DFT (PBE) predicts that α-CdSO4 has a longest distance from O to its first shell of neighbours of 1.508 Å.

DFT (PBE) gives BaTiO2S in Pm (-1.6% uniaxial strain along [010]) a longest distance from O to its first shell of neighbours of 1.943 Å and a mean transverse strain of 0.741 %.